Task: estimate the r2SCAN result for hexagonal Sm₂O₃ (space group P-3m1) (for T = 300 K).
Answer: median free path (heat carriers) 16 nm, median speed (heat carriers) 3.1 km/s and median lifetime (heat carriers) 5.5 ps

Task: estimate the r2SCAN+U result for triclinic Fe1 Mg1 O14 P4 V1 (space group P1) (for T = 600 K).
Answer: median free path (heat carriers) 13 nm, median speed (heat carriers) 3.5 km/s and median lifetime (heat carriers) 3.0 ps

Q: What does r2SCAN give for triclinic Al1 H1 Na2 O9 Si3 (space group P-1) (for T = 300 K)?
A: The median free path (heat carriers) is 11 nm, the median speed (heat carriers) is 3.0 km/s and the median lifetime (heat carriers) is 3.6 ps.

Q: What does r2SCAN+U give for monoclinic Co1 Fe1 Ge2 O6 (space group C2/c) (for T = 300 K)?
A: The median free path (heat carriers) is 51 nm, the median speed (heat carriers) is 3.2 km/s and the median lifetime (heat carriers) is 13 ps.

Task: estimate the r2SCAN+U result for rhodonite (MnSiO₃) (for T = 600 K).
Answer: median free path (heat carriers) 4.5 nm, median speed (heat carriers) 2.6 km/s and median lifetime (heat carriers) 1.5 ps

Task: estimate the r2SCAN result for orthorhombic Pr2 S5 Sn1 (space group Pbam) (for T = 300 K).
Answer: median free path (heat carriers) 10 nm, median speed (heat carriers) 2.2 km/s and median lifetime (heat carriers) 4.5 ps

Task: estimate the r2SCAN+rVV10 result for triclinic Al1 Ga1 Mg1 Se3 Te1 (space group P1) (for T = 300 K).
Answer: median free path (heat carriers) 92 nm, median speed (heat carriers) 2.2 km/s and median lifetime (heat carriers) 39 ps

Task: estimate the r2SCAN+rVV10 result for tetragonal Mn1 Sn4 Te5 (space group I4) (for T = 300 K).
Answer: median free path (heat carriers) 5.2 nm, median speed (heat carriers) 1.4 km/s and median lifetime (heat carriers) 3.1 ps

Task: estimate the r2SCAN+U result for quadruple perovskite ErCu₃Fe₄O₁₂ (for T = 300 K).
Answer: median free path (heat carriers) 1.5 nm, median speed (heat carriers) 2.2 km/s and median lifetime (heat carriers) 0.70 ps

Task: estimate the r2SCAN result for monoclinic B2 Ca2 O5 (space group P2₁/c) (for T = 300 K).
Answer: median free path (heat carriers) 19 nm, median speed (heat carriers) 3.2 km/s and median lifetime (heat carriers) 6.0 ps

Task: estimate the r2SCAN result for tetragonal Ga1 Mg1 N1 (space group P4/nmm) (for T = 300 K).
Answer: median free path (heat carriers) 16 nm, median speed (heat carriers) 3.2 km/s and median lifetime (heat carriers) 4.7 ps

Q: What does r2SCAN+rVV10 give for orthorhombic La2 S3 (space group Pnma) (for T = 600 K)?
A: The median free path (heat carriers) is 10 nm, the median speed (heat carriers) is 2.4 km/s and the median lifetime (heat carriers) is 4.1 ps.